Computed values

* EuBe13 (Fm-3c, no. 226): r2SCAN partial DOS of Eu 5d states at E_F per eV and Eu atom 0.44, partial DOS of Eu 4f states at E_F per eV and Eu atom 1.37
* L10 PtZn: r2SCAN partial DOS of Pt 5d states at E_F per eV and Pt atom 0.25, partial DOS of Zn 3d states at E_F per eV and Zn atom 0.009
* ScMnSb2 (P4/nmm, no. 129): r2SCAN partial DOS of Sc 3d states at E_F per eV and Sc atom 0.24, partial DOS of Mn 3d states at E_F per eV and Mn atom 0.35, partial DOS of Sb 5s states at E_F per eV and Sb atom 0.022, partial DOS of Sb 5p states at E_F per eV and Sb atom 0.14
* ErMn6Ge6 (P6/mmm, no. 191): r2SCAN partial DOS of Er 5d states at E_F per eV and Er atom 0.23, partial DOS of Mn 3d states at E_F per eV and Mn atom 0.36, partial DOS of Ge 4s states at E_F per eV and Ge atom 0.007, partial DOS of Ge 4p states at E_F per eV and Ge atom 0.094
* Ca3Rh4Ge13 (Pm-3n, no. 223): r2SCAN partial DOS of Ca 3d states at E_F per eV and Ca atom 0.22, partial DOS of Rh 4d states at E_F per eV and Rh atom 0.26, partial DOS of Ge 4s states at E_F per eV and Ge atom 0.061, partial DOS of Ge 4p states at E_F per eV and Ge atom 0.37
* Nb4Ni2C (Fd-3m, no. 227): r2SCAN partial DOS of Nb 4d states at E_F per eV and Nb atom 1.12, partial DOS of Ni 3d states at E_F per eV and Ni atom 1.01, partial DOS of C 2p states at E_F per eV and C atom 0.14
* Y12Ni5Sn (Immm): r2SCAN partial DOS of Y 4d states at E_F per eV and Y atom 0.90, partial DOS of Ni 3d states at E_F per eV and Ni atom 0.38, partial DOS of Sn 5s states at E_F per eV and Sn atom 0.012, partial DOS of Sn 5p states at E_F per eV and Sn atom 0.34
* Sc5Cu2Te (I4/mcm): r2SCAN partial DOS of Sc 3d states at E_F per eV and Sc atom 0.50, partial DOS of Cu 3d states at E_F per eV and Cu atom 0.051, partial DOS of Te 5s states at E_F per eV and Te atom 0.002, partial DOS of Te 5p states at E_F per eV and Te atom 0.028
* Nb5Si3 (I4/mcm, no. 140): r2SCAN partial DOS of Nb 4d states at E_F per eV and Nb atom 0.53, partial DOS of Si 3p states at E_F per eV and Si atom 0.071
* MnRuIr2 (I4/mmm, no. 139): r2SCAN partial DOS of Mn 3d states at E_F per eV and Mn atom 0.49, partial DOS of Ru 4d states at E_F per eV and Ru atom 0.92, partial DOS of Ir 5d states at E_F per eV and Ir atom 0.72
* BaAu4Zn2 (I4/mmm, no. 139): r2SCAN partial DOS of Ba 5d states at E_F per eV and Ba atom 0.50, partial DOS of Au 5d states at E_F per eV and Au atom 0.044, partial DOS of Zn 3d states at E_F per eV and Zn atom 0.004
* Y2PdPt3Ge4 (P-4m2, no. 115): r2SCAN partial DOS of Y 4d states at E_F per eV and Y atom 0.70, partial DOS of Pd 4d states at E_F per eV and Pd atom 0.37, partial DOS of Pt 5d states at E_F per eV and Pt atom 0.33, partial DOS of Ge 4s states at E_F per eV and Ge atom 0.083, partial DOS of Ge 4p states at E_F per eV and Ge atom 0.36